Simulation summary

Formula & Symmetry & experiment & Functional & Remark & Magnetization M [μ_B/atom] \\
\hline
Ag$_2$PdCs$_2$ & Immm & - & r²SCAN & - & 0.00 \\
ordered Hf$_{0.5}$Zr$_{0.5}$ & P$\bar{6}$m2 & - & r²SCAN & - & 0.00 \\
Tm & R-3m & Tm (phase not stated): saturation moment per atom = 7.14 μB (near 0 K) & r²SCAN & 4f moments left out & 0.00 \\
Cu2Al2SeS3 & C2 & - & r²SCAN & - & 0.00 \\
BeZn$_3$S$_4$ & R3m & - & r²SCANh & - & 0.00 \\
ordered HfGe$_{0.25}$Si$_{0.75}$ & P2$_1$/m & - & r²SCAN & - & 0.00 \\
CuMg$_2$Gd & Cmcm & - & r²SCAN & - & 0.00 \\
ordered Ag$_2$Te$_{0.5}$Se$_{2.5}$ & Pm & - & r²SCAN+rVV10 & - & 0.00 \\
cobalt pyrovanadate (Co$_2$V$_2$O$_7$) & P2$_1$/c & - & r²SCAN & - & 0.00 \\
ordered ZnSe$_{0.25}$S$_{0.75}$ & R3m & - & r²SCAN & - & 0.00 \\
Sn$_2$Pb$_2$Nd$_5$ & Cmce & - & r²SCAN & 4f moments left out & 0.00 \\
Sc$_5$AgS$_8$ & F$\bar{4}$3m & - & r²SCAN & - & 0.00 \\
Ta$_3$GaO$_9$ & Pmc2$_1$ & - & r²SCAN & - & 0.00 \\
RbCd4P3 & R-3m & - & r²SCANh & - & 0.00 \\
Mn$_2$Th$_2$C$_3$ & C2/m & - & r²SCAN & - & 0.00 \\
takedaite (tricalcium diborate) & - & - & r²SCAN & - & 0.00 \\